First-principles data

With ωB97X-D3(BJ), we obtain for gaseous MoBr(CO)3 (name: bromotricarbonylmolybdenum) a largest C–Mo–C bond angle of 91 °.
With ωB97X-D3(BJ), we obtain for gaseous MoBr(CO)4 (name: bromotetracarbonylmolybdenum) a largest C–Mo–C bond angle of 180 °.